First-principles data

Calculations on the reaction Al(acac)3* → Al vacancy + Al(acac)3(g) at a top Al atom (originally bonded to 3 O and 3 F) on fluorine-passivated α-Al$_{2}$O$_{3}$(0001) with 15.3 fluorine atoms per nm² (1.37 nm² supercell) with r²SCAN+rVV10 (remark: not checked against measurements; a state may be metastable) yield an etch product desorption energy of 1.22 eV. Calculations on the reaction Hf(Me2amd)2* + 2 Cl* → Hf vacancy + HfCl2(Me2amd)2(g) (Me2amd = N,N'-dimethylacetamidinate) at a top Hf atom (originally bonded to 4 O and 3 Cl) on HfO$_{2}$(-111) (monoclinic, chlorinated surface, 9.2 Cl/nm²) (1.31 nm² supercell) with RPBE//r²SCAN+rVV10 (remark: not checked against measurements; includes the strain of a crowded layer; may include a rearrangement of the surface) yield an etch product desorption energy of -1.14 eV. Calculations on the reaction Hf(PEt3)* + 4 F* → Hf vacancy + HfF4(PEt3)(g) at a top Hf atom (originally bonded to 6 F) on HfF$_{4}$ surface with (100) orientation (1.52 nm² supercell) with ωB97M-V//r²SCAN+rVV10 (remark: not checked against measurements) yield an etch product desorption energy of 4.68 eV. Calculations on the reaction Ga(HCOO)2* + F* → Ga vacancy + GaF(HCOO)2(g) at a top Ga atom (originally bonded to 5 F) on GaF$_{3}$(01-12) (5-fold-coordinated site) (2.01 nm² supercell) with RPBE//r²SCAN+rVV10 (remark: not checked against measurements; a state may be metastable) yield an etch product desorption energy of 2.03 eV.